PET-OMat-S (machine-learned potential) run on Ni2AsBi(11-20) surface in P-6m2, thickness t = 3.8 Å finished: specific surface energy = 0.40 J/m²
r²SCAN+D3(BJ) run on LiAg2Cd(110) surface in Fm-3m, thickness t = 11.7 Å (remark: doubtful: it includes the strain energy of another functional's geometry) finished: specific surface energy = 1.02 J/m²
DFT (PBE) run on ZrTi3VN5(110) surface in I4mm, thickness t = 6.5 Å finished: specific surface energy = 1.10 J/m²
DFT (PBE) run on LaSbTe(100) surface in P4/nmm, thickness t = 8.7 Å (remark: doubtful: it includes the strain energy of another functional's geometry) finished: specific surface energy = 0.69 J/m²
PW91 run on rock-salt silver monochloride(001) surface, thickness t = 10.9 Å (remark: doubtful: it includes the strain energy of another functional's geometry) finished: specific surface energy = 0.11 J/m²
rev-vdW-DF2 run on CoNiSi2 in Pmc21, (010) surface, 23.0 Å film (remark: doubtful: it includes the strain energy of another functional's geometry) finished: specific surface energy = 3.26 J/m²
DFT (LDA) run on tetrataenite (NiFe), (110) face, thickness t = 10.5 Å (remark: doubtful: it includes the strain energy of another functional's geometry) finished: specific surface energy = 3.01 J/m²
PET-MAD-S 1.6 (machine-learned potential) run on Al6P4SbAs(010) surface in Cm, thickness t = 11.9 Å finished: specific surface energy = 0.97 J/m²
PBE+D3 run on Al2PSb(11-20) surface in R3m, thickness t = 4.1 Å (remark: doubtful: it includes the strain energy of another functional's geometry) finished: specific surface energy = 0.62 J/m²
SevenNet-0 (machine-learned potential) run on CoNiSi4(11-20) surface in R-3m, thickness t = 5.7 Å finished: specific surface energy = 0.99 J/m²
DFT (LDA) run on TaNbN in P4/nmm, (100) surface, 6.2 Å film (remark: doubtful: it includes the strain energy of another functional's geometry) finished: specific surface energy = 3.02 J/m²
DFT (PBE) run on gamma-tellurium(IV) oxide(010) surface, thickness t = 10.2 Å finished: specific surface energy = 0.28 J/m²
DFT (PBE) run on Ga2PSb in R-3m, (11-20) surface, 7.4 Å film finished: specific surface energy = 0.48 J/m²
PET-OMat-S (machine-learned potential) run on B2 MgLi in Pm-3m, (110) surface, 19.4 Å film finished: specific surface energy = 0.61 J/m²
PET-OMat-S (machine-learned potential) run on bcc elemental iron(111) surface, thickness t = 5.6 Å finished: specific surface energy = 2.78 J/m² [measured: Fe (Im-3m): mean surface energy = 2.1 J/m² (generally measured just below the melting point)]
DFT (LDA) run on Al5InSb6 in P31m, (10-10) surface, 13.1 Å film finished: specific surface energy = 0.63 J/m²